First-principles data

compound, symmetry, case, method, result
MoSb2, Pnnm, on the lattice of CrSb2, DFT (r2SCAN), electronic density of states near the Fermi level (within about 0.2 eV) 0.693 states/eV per atom
GeSi4C, P3m1, "+2% biaxial strain in the (0001) plane, other dimensions held", GFN1-xTB (tight binding), electronic density of states near the Fermi level (within about 0.2 eV) 0.032 states/eV per atom; strain energy 9.062 meV/atom; average in-plane stress (tensile positive) 4.216 GPa
WC, P-6m2, on the lattice of NbC, DFT (LDA), electronic density of states near the Fermi level (within about 0.2 eV) 0.174 states/eV per atom; average Fermi velocity 4.934 10⁵ m/s
Sr2MnPtO6, P4/mmm, -, LAK, electronic density of states near the Fermi level (within about 0.2 eV) 0.419 states/eV per atom; spin polarization near the Fermi level 28.28 %